First-principles data

Task: estimate the PBEsol result for BaSrCa$_2$O$_2$S$_2$ (space group P3m1).
Answer: G$_H$ 21.06 GPa, Hill Young's modulus E$_H$ 56.02 GPa, elastic stiffness constant C$_{11}$ 80.36 GPa, elastic stiffness constant C$_{12}$ 40.06 GPa and elastic stiffness constant C$_{13}$ 43.84 GPa

Task: estimate the r2SCAN result for Cu$_2$AgAu (space group P2/m) (cell parameters taken from Pd$_2$AgAu).
Answer: nearest-neighbor distance averaged over all atoms 2.828 Å and average of the 12 shortest interatomic distances from the Cu site 2.832 Å

Task: estimate the LAK result for CsNaMg$_2$Sb$_2$ (space group P$\bar{3}$m1).
Answer: computed min. direct gap 1.774 eV

Task: estimate the PBEsol result for ScTi$_2$N$_3$ (space group P$\bar{3}$m1).
Answer: softest optical mode frequency at q = 0 (negative if unstable) 194.3 cm^-1, phonon-induced electrical resistivity parallel to the basal plane at 300 K 19.12 μΩ-cm, phonon-limited electrical resistivity ρ$_c$ at 300 K 26.95 μΩ-cm, electron-phonon coupling constant λ 0.516 and electronic mean free path ℓ at 300 K 5.654 nm

Task: estimate the PBEsol result for Sc2ZrSe4 (space group Cmmm).
Answer: D$_{calc}$ 5.453 g/cm3, nearest-neighbor distance averaged over all atoms 2.662 Å, lattice constant a 7.671 Å, unit cell dimension b 10.56 Å, unit cell dimension c 3.736 Å and average of the 6 shortest interatomic distances from the Zr site 2.723 Å

Task: estimate the MACE-MPA-0 (machine-learned potential) result for AgBSnO$_4$ (space group I$\bar{4}$).
Answer: bulk modulus K 81 GPa

Task: estimate the mBEEF result for LaCuO3 (space group R-3c) (-1.2% uniaxial strain along [0001]).
Answer: N(E) within ~0.2 eV of E$_F$ 0.258 states/eV per atom, E$_{strain}$ 1.444 meV atom⁻¹ and uniaxial stress σ (positive in tension) -2.831 GPa

Q: What does PBEsol give for CoMn$_8$ (space group I4/mmm) (cell parameters taken from CoNi$_8$) (remark: without LO-TO splitting)?
A: The maximum zone-center phonon frequency (no LO-TO splitting) is 271 cm^-1.

Q: What does rMS-RPBEl give for AlB2-type TaB2 (space group P6/mmm) (-2% uniaxial strain along [11-20])?
A: The N(E) within ~0.2 eV of E$_F$ is 0.338 states/eV per atom, the avg. Fermi velocity v$_F$ is 8.800 10⁵ m/s, the E$_{strain}$ is 6.340 meV atom⁻¹ and the uniaxial stress σ (positive in tension) is -11.32 GPa.

Q: What does MN12-SX give for 1T-NbS2 (space group P-3m1)?
A: The computed E$_g$ is 0.00 eV.
When NbS2 (2H, P63/mmc) is measured, the band gap is 0 eV (a metal, no gap).

Q: What does PET-OMAD-S (machine-learned potential) give for Be$_3$ZnSe$_4$ (space group P$\bar{4}$3m)?
A: The enthalpy of mixing ΔH$_{mix}$ from the F$\bar{4}$3m end members ZnSe and BeSe is 20.75 meV atom⁻¹.

Q: What does r2SCAN give for AgSnSb (space group F$\bar{4}$3m) (+2.25% strain along [001], no Poisson relaxation)?
A: The softest optical mode frequency at q = 0 (negative if unstable) is 11.10 cm^-1.